Simulation summary

With PBE, we obtain for Pd₆Si₂Ge (#174) (remark: doubtful: it includes the strain energy of another functional's geometry) an energy of mixing from Pd2Ge and Pd2Si in the P31m structure of -14.78 meV/atom.